Simulation summary

## LaPdSbO₆ [P312]
r2SCAN meta-GGA results
5d orbital population per La atom (occupied states): 1.0
centroid of the occupied La 5d PDOS (E_VBM = 0): -2.91 eV
4f orbital population per La atom (occupied states): 0.2
centroid of the occupied La 4f PDOS (E_VBM = 0): -1.83 eV
4d orbital population per Pd atom (occupied states): 7.8
centroid of the occupied Pd 4d PDOS (E_VBM = 0): -3.39 eV

## C₁₅H₁₃ClNO₂PSe [P1̄]
r²SCAN+rVV10 results
2p orbital population per C atom (occupied states): 2.8
centroid of the occupied C 2p PDOS (E_VBM = 0): -4.85 eV
1s orbital population per H atom (occupied states): 0.7
centroid of the occupied H 1s PDOS (E_VBM = 0): -5.63 eV
3p orbital population per P atom (occupied states): 1.9
centroid of the occupied P 3p PDOS (E_VBM = 0): -6.25 eV

## FeGe2O4 [Imma]
r²SCAN+U results
3d orbital population per Fe atom (occupied states): 6.2
centroid of the occupied Fe 3d PDOS (E_VBM = 0): -4.76 eV
4s orbital population per Ge atom (occupied states): 1.2
centroid of the occupied Ge 4s PDOS (E_VBM = 0): -6.84 eV
4p orbital population per Ge atom (occupied states): 1.0
centroid of the occupied Ge 4p PDOS (E_VBM = 0): -6.32 eV

## SrTb₂Se₄ [Pnma]
r²SCAN+rVV10 results
5d orbital population per Tb atom (occupied states): 1.8
4p orbital population per Se atom (occupied states): 4.9
centroid of the occupied Se 4p PDOS (E_VBM = 0): -1.97 eV

## Na6MnTe4 [P63mc]
r²SCAN+rVV10 results
3d orbital population per Mn atom (occupied states): 5.4
centroid of the occupied Mn 3d PDOS (E_VBM = 0): -2.74 eV
5s orbital population per Te atom (occupied states): 1.8
centroid of the occupied Te 5s PDOS (E_VBM = 0): -10.04 eV
5p orbital population per Te atom (occupied states): 5.2
centroid of the occupied Te 5p PDOS (E_VBM = 0): -1.52 eV

## Nb₆NiSn₂ [P6̄2m]
r2SCAN meta-GGA results
4d orbital population per Nb atom (occupied states): 4.3
centre of gravity of the occupied Nb 4d states with respect to the Fermi energy: -2.07 eV
3d orbital population per Ni atom (occupied states): 8.6
centre of gravity of the occupied Ni 3d states with respect to the Fermi energy: -3.02 eV
5s orbital population per Sn atom (occupied states): 1.2
centre of gravity of the occupied Sn 5s states with respect to the Fermi energy: -8.39 eV

## NaTl2InBr6 [R-3]
r²SCAN+rVV10 results
4p orbital population per Br atom (occupied states): 5.4
centroid of the occupied Br 4p PDOS (E_VBM = 0): -1.40 eV

## quaternary Heusler TiFeCoSn
r2SCAN meta-GGA results
3d orbital population per Ti atom (occupied states): 3.0
centre of gravity of the occupied Ti 3d states with respect to the Fermi energy: -2.18 eV
3d orbital population per Fe atom (occupied states): 7.0
centre of gravity of the occupied Fe 3d states with respect to the Fermi energy: -1.89 eV
3d orbital population per Co atom (occupied states): 7.9
centre of gravity of the occupied Co 3d states with respect to the Fermi energy: -2.34 eV

## yttrium dititanate (Y₂Ti₂O₇) [C2/m]
r2SCAN meta-GGA results
4d orbital population per Y atom (occupied states): 1.1
centroid of the occupied Y 4d PDOS (E_VBM = 0): -2.31 eV
3d orbital population per Ti atom (occupied states): 2.0
centroid of the occupied Ti 3d PDOS (E_VBM = 0): -2.48 eV
2p orbital population per O atom (occupied states): 4.9
centroid of the occupied O 2p PDOS (E_VBM = 0): -1.74 eV

## La₅Au₂Ge₂ [Cmce]
r2SCAN meta-GGA results
5d orbital population per La atom (occupied states): 2.1
centre of gravity of the occupied La 5d states with respect to the Fermi energy: -1.82 eV
4f orbital population per La atom (occupied states): 0.2
centre of gravity of the occupied La 4f states with respect to the Fermi energy: -1.57 eV
5d orbital population per Au atom (occupied states): 9.5
centre of gravity of the occupied Au 5d states with respect to the Fermi energy: -4.96 eV

## Tl₂SnGeBr₆ [P2₁/c]
r²SCAN+rVV10 results
6s orbital population per Tl atom (occupied states): 2.0
centroid of the occupied Tl 6s PDOS (E_VBM = 0): -4.83 eV
6p orbital population per Tl atom (occupied states): 0.8
5s orbital population per Sn atom (occupied states): 1.9
centroid of the occupied Sn 5s PDOS (E_VBM = 0): -5.91 eV
5p orbital population per Sn atom (occupied states): 1.5

## LaEuPd₄Si₄ [P4/mmm]
r2SCAN meta-GGA results
5d orbital population per La atom (occupied states): 2.2
centre of gravity of the occupied La 5d states with respect to the Fermi energy: -2.60 eV
4f orbital population per La atom (occupied states): 0.2
centre of gravity of the occupied La 4f states with respect to the Fermi energy: -2.31 eV
5d orbital population per Eu atom (occupied states): 1.8
centre of gravity of the occupied Eu 5d states with respect to the Fermi energy: -3.21 eV